DFT results

formula, space group, case, theory, remark, Voronoi spin population of the atom [electrons]
diamond cubic silicon, -, "Au on a lattice site, charge 0, spin 1/2, about C1 symmetry, nucleus: Si with 4 Si at 2.35 to 2.36 Å, 7.79 Å from the atom with the most spin", PBEsol on HSE06 geometries, not the lowest state that a search found; the ground state is unsure, 0.029
4H-silicon carbide, "P6₃mc, no. 186", "Si vacancy adjacent to an As dopant on a Si site, 4H polytype, charge -2, spin 1/2, on the quasi-cubic site of Si and the quasi-cubic site of Si, about C1 symmetry, nucleus: Si with 4 C at 1.83 to 1.90 Å, 1.83 Å from the atom with the most spin", PBEsol on HSE06 geometries, -, 0.010